When HfZr2STe5 (Cm) is calculated with LDA, the density of states within about 0.2 eV of the Fermi level is 0.249 states/eV per atom. When rhombohedral Mg4RhPd2Ag intermetallic (No. 166) (+1% biaxial strain in the (0001) plane) is calculated with r²SCAN, the density of states within about 0.2 eV of the Fermi level is 0.405 states/eV per atom, the energy relative to the unstrained cell is 2.009 meV/atom and the mean in-plane stress, positive in tension is 2.043 GPa. We ran rSCAN on orthorhombic Ta2Ir5Co intermetallic (No. 38) and found that its density of states within about 0.2 eV of the Fermi level is 0.447 states/eV per atom. We ran LDA on tetragonal BaZn3Si (barium zinc silicide) (No. 129) and found that its density of states within about 0.2 eV of the Fermi level is 0.454 states/eV per atom.